Calculated properties

PET-OMat-S (machine-learned potential) gives a neutral Pt vacancy in PtCu6 (space group I4/mmm) (35-atom cell, Pt-rich) a defect formation enthalpy ΔH_f of 1.35 eV.